Formula; Space group; Case; Theory; Calculated band gap [eV]
C10H10Br2N2; P-1; at 1 GPa; HISS; 2.43
Mg₄Pd₃In; No. 123; +2.4% axial strain in the [001] direction; HSE06; 0.00